| Compound | Case | Theory | Remark | Activation barrier from the adsorbed reactant [eV] |
|---|---|---|---|---|
| the reaction Ir(cod)(Cp)* → Ir(cyclo[CCH2CH2CHCHCH2CH2CH])(Cp)* + H* on Ir(211) precovered with 7.7 O per nm² | 1.82 nm² cell, cod: 1,5-cyclooctadiene | rev-vdW-DF2 | this method missed its lab check on clean surfaces' barriers; the barrier may be too high, as the path starts above the reactants' lowest state; the barrier may be too low, as DFT didn't follow the whole path; DFT didn't follow the whole path | 1.45 |
| the reaction Mo((CH3)3CN)2(N(CH3)2)2* → Mo(CH3C(CH2)(CH3)N)((CH3)3CN)(N(CH3)2)2* + H* on Mo(321) precovered with 5.4 CH3 per nm² | 1.67 nm² cell | optB88-vdW//rev-vdW-DF2 | the same calculation in rev-vdW-DF2 missed its lab check on clean surfaces' barriers; the layer rearranges into a higher form than its reference, and a lower one may exist; an adsorbed state may be short-lived; the search may have missed a lower arrangement of the layer | 0.62 |